Simulation summary

| Compound | Space group | Theory | Remark | Convex hull distance ΔE_hull [meV atom⁻¹] | ρ_calc [g/cm^3] |
|---|---|---|---|---|---|
| CaCuHoSe3 | Cmcm | r²SCAN | 4f levels left out | 0.0 | 6.08 |